Calculated properties

When CrW3B2 (Fmm2) is calculated with r2SCAN, the ε2 at 0.5 eV excluding the intraband (Drude) term is 66, the ε2 at 0.75 eV excluding the intraband (Drude) term is 49, the ε2 at 1 eV excluding the intraband (Drude) term is 38, the ε2 at 1.25 eV excluding the intraband (Drude) term is 36, the ε2 at 1.5 eV excluding the intraband (Drude) term is 31 and the ε2 at 2 eV excluding the intraband (Drude) term is 25.
We ran r2SCAN on GaPd2Sr2 (Immm) and found that its ε2 at 0.5 eV excluding the intraband (Drude) term is 63, its ε2 at 0.75 eV excluding the intraband (Drude) term is 56, its ε2 at 1 eV excluding the intraband (Drude) term is 30, its ε2 at 1.25 eV excluding the intraband (Drude) term is 19, its ε2 at 1.5 eV excluding the intraband (Drude) term is 16 and its ε2 at 2 eV excluding the intraband (Drude) term is 8.6.